Computed values

PBEsol gives Al₃GaN₃As (Cm) (8 GPa) a lowest optical phonon at the zone centre (negative if imaginary) of 91.87 cm⁻¹.

LDA gives ordered GaTe₀.₅Se₀.₅ (P-6m2) (under uniaxial strain of +2.4% in the [11-20] direction) an energy relative to the unstrained cell of 3.128 meV/atom and a uniaxial stress, positive in tension of 1.663 GPa.

PBEsol gives Al₂B₅N₆P (R3m) (+3% biaxial strain parallel to (0001)) a density of states within about 0.4 eV of the Fermi level of 0.031 states/eV per atom, an energy relative to the unstrained cell of 22.39 meV/atom and a mean in-plane stress, positive in tension of 14.77 GPa.

PBEsol gives Ni₇Ag (P4/mmm) a density of states within about 0.2 eV of the Fermi level of 1.518 states/eV per atom, a spin polarisation near the Fermi level of -76.42 %, a shear modulus (Hill average) of 86.81 GPa, a Young's modulus (Hill average) of 228.3 GPa, an elastic constant C11 of 349.1 GPa and an elastic constant C12 of 107.2 GPa.